Computed values

Within RPBE//rev-vdW-DF2, the reaction Ni(acac)* → Ni* + acac* on Al/Ni-terminated NiAl(110) precovered with 12.8 Al per nm² (0.94 nm² cell, acac: acetylacetonate) (remark: the surface itself rearranges) is found to have a reverse barrier referenced to the products adsorbed separately of 0.84 eV.